DFT results

DD-r²SCANH with spin-orbit coupling run on rhombohedral Mg4ZnS5 (R3m, no. 160) finished: E_g^dir − E_g (DD-r2SCANH) = 0.00 eV
DD-r²SCANH run on AlN finished: E_g^dir − E_g (DD-r2SCANH) = 0.00 eV
DD-r²SCANH with spin-orbit coupling run on 2H-MoSe2 finished: E_g^dir − E_g (DD-r2SCANH) = 0.40 eV
DD-r²SCANH with spin-orbit coupling run on tetragonal GaPO4 (I-4, no. 82) finished: E_g^dir − E_g (DD-r2SCANH) = 0.30 eV
DD-r²SCANH with spin-orbit coupling run on CaLu2O4 (Pnma) finished: E_g^dir − E_g (DD-r2SCANH) = 0.00 eV
DD-r²SCANH with spin-orbit coupling run on orthorhombic BaLu2O4 (Cmcm, no. 63) finished: E_g^dir − E_g (DD-r2SCANH) = 0.02 eV
DD-r²SCANH with spin-orbit coupling run on paraelectric SrBi2Ta2O9 (I4/mmm, no. 139) finished: E_g^dir − E_g (DD-r2SCANH) = 0.40 eV
DD-r²SCANH with spin-orbit coupling run on monoclinic CdSe2O5 (C2/c, no. 15) finished: E_g^dir − E_g (DD-r2SCANH) = 0.10 eV
DD-r²SCANH with spin-orbit coupling run on rhombohedral La3ScO6 (R-3, no. 148) finished: E_g^dir − E_g (DD-r2SCANH) = 0.00 eV
DD-r²SCANH with spin-orbit coupling run on tetragonal Al2SbAs (P-4m2, no. 115) finished: E_g^dir − E_g (DD-r2SCANH) = 0.00 eV
DD-r²SCANH with spin-orbit coupling run on trigonal BaGeTeO6 (P312, no. 149) finished: E_g^dir − E_g (DD-r2SCANH) = 0.15 eV
DD-r²SCANH with spin-orbit coupling run on perovskite CaZrS3 (Pnma, no. 62) finished: E_g^dir − E_g (DD-r2SCANH) = 0.00 eV
DD-r²SCANH with spin-orbit coupling run on ThOSe (P4/nmm) finished: E_g^dir − E_g (DD-r2SCANH) = 0.00 eV
DD-r²SCANH run on monoclinic Tm4B6O15 (C2/c, no. 15) (remark: 4f levels left out) finished: E_g^dir − E_g (DD-r2SCANH) = 0.11 eV
DD-r²SCANH run on orthorhombic CaCo2O4 (Pnma, no. 62) finished: E_g^dir − E_g (DD-r2SCANH) = 0.00 eV
DD-r²SCANH with spin-orbit coupling run on orthorhombic Cs2AgNbSe4 (Fddd, no. 70) finished: E_g^dir − E_g (DD-r2SCANH) = 0.11 eV
DD-r²SCANH run on tetragonal CaB2C2 (I4/mcm, no. 140) finished: E_g^dir − E_g (DD-r2SCANH) = 0.50 eV
DD-r²SCANH with spin-orbit coupling run on rhombohedral Ca4TeS3 (R3m, no. 160) finished: E_g^dir − E_g (DD-r2SCANH) = 0.00 eV
DD-r²SCANH with spin-orbit coupling run on cubic Lu2O3 finished: E_g^dir − E_g (DD-r2SCANH) = 0.00 eV
DD-r²SCANH with spin-orbit coupling run on Zr3SnO8 (P-43m) finished: E_g^dir − E_g (DD-r2SCANH) = 0.05 eV
DD-r²SCANH with spin-orbit coupling run on tetragonal BaCu2O2 (I41/amd, no. 141) finished: E_g^dir − E_g (DD-r2SCANH) = 0.00 eV
DD-r²SCANH run on KDySe4 (P4/nbm) (remark: 4f levels left out) finished: E_g^dir − E_g (DD-r2SCANH) = 1.01 eV
DD-r²SCANH run on Li3TbP2 (P-3m1) (remark: 4f levels left out) finished: E_g^dir − E_g (DD-r2SCANH) = 0.94 eV
DD-r²SCANH with spin-orbit coupling run on SrHfO3 (Pnma) finished: E_g^dir − E_g (DD-r2SCANH) = 0.00 eV
DD-r²SCANH with spin-orbit coupling run on BaNiO3 (P63cm) finished: E_g^dir − E_g (DD-r2SCANH) = 0.00 eV
DD-r²SCANH run on monoclinic N2S3O (Cc, no. 9) finished: E_g^dir − E_g (DD-r2SCANH) = 0.11 eV
DD-r²SCANH with spin-orbit coupling run on trigonal Li2ZrN2 (P-3m1, no. 164) finished: E_g^dir − E_g (DD-r2SCANH) = 0.75 eV
DD-r²SCANH with spin-orbit coupling run on La3BiSe6 (Cmc21) finished: E_g^dir − E_g (DD-r2SCANH) = 0.03 eV
DD-r²SCANH with spin-orbit coupling run on cubic Zr3SiO8 (P-43m, no. 215) finished: E_g^dir − E_g (DD-r2SCANH) = 0.04 eV
DD-r²SCANH with spin-orbit coupling run on monoclinic Ag2MgSiS4 (Pc, no. 7) finished: E_g^dir − E_g (DD-r2SCANH) = 0.12 eV
DD-r²SCANH with spin-orbit coupling run on alpha-Ge3N4 finished: E_g^dir − E_g (DD-r2SCANH) = 0.05 eV
DD-r²SCANH with spin-orbit coupling run on orthorhombic SrGe2O5 (Cmce, no. 64) finished: E_g^dir − E_g (DD-r2SCANH) = 0.00 eV